{"compound": "KNaMnF₄", "space_group": "I4mm", "method": "r²SCAN", "magnetic moment [Bohr magnetons per atom]": 0.00}
{"compound": "Ti₂Sn₃O₁₀", "space_group": "Cmmm", "method": "r²SCAN", "CBM effective mass [m₀]": 0.90}